{"formula": "iron disilicide", "sg": "Cmce", "case": "(010) plane strained biaxially by -3%, remaining dimensions unchanged", "xc": "DFT-r2SCAN", "computed band gap E_g [eV]": 1.12, "experiment": "unstrained FeSi2 (Cmce): band gap = 0.88 eV (thermal gap extrapolated to 0 K, intrinsic range, resistivity vs temperature)"}
{"formula": "zinc(II) sulfide", "sg": "P3m1", "case": "-2.4% equibiaxial strain in (11-20)", "xc": "Stillinger-Weber (force field)", "total energy per atom referenced to zero strain [meV atom⁻¹]": 8.265, "average in-plane stress (tensile positive) [GPa]": -3.109}
{"formula": "C2N2Te", "sg": "Cmce", "xc": "rVV10", "median optical transition energy [eV]": 6.574}
{"formula": "ordered SrTe0.25Se0.75", "sg": "P4/mmm", "xc": "DFT-r2SCAN", "computed band gap E_g [eV]": 2.37}
{"formula": "ordered Zr0.5Ti0.5AsSe", "sg": "C2/m", "xc": "DFT (LDA)", "mean density of states in a window of roughly ±0.4 eV centred on E_F [states/eV per atom]": 0.230}
{"formula": "RbYIn2Br6", "sg": "R3", "xc": "DFT-r2SCAN", "computed band gap E_g [eV]": 3.59}
{"formula": "Fe3W2Si", "sg": "P63/mmc", "case": "moments aligned in the same direction", "xc": "DFT (LDA)", "volume [Å3/atom]": 11.8}
{"formula": "Co3ZrSc2", "sg": "P4/mmm", "xc": "vdW-DF-cx", "remark": "doubtful", "net magnetic moment μ [μB per atom]": 0.09}